According to r2SCAN+rVV10, 2H-barium nickelate has a calculated minimum direct band gap of 1.70 eV.
At the HSE06 hybrid DFT level, K12Hg2BiTe5 in R-3m shows a calculated minimum direct band gap of 1.29 eV.
According to r2SCAN+rVV10, Be2SnSiP4 in Pmn21 has a calculated minimum direct band gap of 1.36 eV.
According to HSEsol, Cs30CdGe32 in P2 has a calculated minimum direct band gap of 1.50 eV, a calculated E_g^SOC of 1.46 eV, a theoretical density of 4.29 g/cm^3 and an energy above the convex hull of competing phases of 13 meV/atom.